Calculated properties

GeN4Si2 (Pm, no. 6), uniaxial [010] strain of +0.5% | GGA-PBE | ΔE vs. the undeformed cell: 0.355 meV/atom | uniaxial normal stress (compression negative): 2.166 GPa
rutile SnO2 (P42/mnm) | DFT-LDA (remark: without LO-TO splitting) | highest Γ-point phonon frequency: 755 cm^-1; vs experiment: highest zone-centre phonon 782 cm⁻¹ (rutile, single crystal, B2g, Raman active)
ordered Mg0.5Cd0.5Co2O4 (F-43m, no. 216) | GGA-PBE | ΔHf: -1.3 eV atom⁻¹
CuFe (R-3m, no. 166) | MACE-MPA-0 (machine-learned potential) | modulus of rigidity (Hill average): 49.37 GPa | E_VRH: 132.4 GPa | C11: 237.0 GPa | C12: 109.7 GPa | C13: 71.91 GPa | C33: 267.3 GPa